Simulation summary

- NaCaIrH6 (F-43m), neutral H vacancy, 72-atom cell: DFT (r2SCAN) total magnetic moment per cell 1 Bohr magnetons
- Ga5AlP3Sb3 (Pmm2), neutral aluminum antisite on the phosphorus site (site 3 of 3), 24-atom cell: DFT (r2SCAN) (remark: doubtful: the moment doesn't fit the electron count, so bands are partly filled on this k-mesh) total magnetic moment per cell 0.815 Bohr magnetons, maximum local spin moment 0.150 Bohr magnetons
- Sc4InAlN6 (P3m1), carbon at the nitrogen position (site 1 of 6), 1 in 24: DFT (PBEsol) (remark: doubtful) total magnetic moment per cell 0.419 Bohr magnetons, maximum local spin moment 0.122 Bohr magnetons
- sphalerite (ZnS), scandium at the zinc position, 1 in 27: DFT (PBEsol) (remark: doubtful: the moment doesn't fit the electron count, so bands are partly filled on this k-mesh) total magnetic moment per cell 0.750 Bohr magnetons, maximum local spin moment 0.405 Bohr magnetons
- akimotoite (MgSiO3) (R-3), bromine at the oxygen position, 2.38% Br: r2SCAN+D3(BJ) (remark: doubtful: the cell isn't fully relaxed) total magnetic moment per cell 1 Bohr magnetons, maximum local spin moment 0.181 Bohr magnetons
- PdSeO3, phosphorus at the oxygen position (3-fold site) in a sheet, 1 in 18: DFT (PBEsol) total magnetic moment per cell 1 Bohr magnetons, maximum local spin moment 0.149 Bohr magnetons
- Ni2SiO4 (Fd-3m), niobium at the silicon position, 1 in 4: DFT (PBEsol) total magnetic moment per cell 15 Bohr magnetons, maximum local spin moment 1.518 Bohr magnetons
- AgTl2I3 (R-3), tellurium at the iodine position (1-fold site), 1 in 18: DFT (LDA) total magnetic moment per cell 1 Bohr magnetons, maximum local spin moment 0.625 Bohr magnetons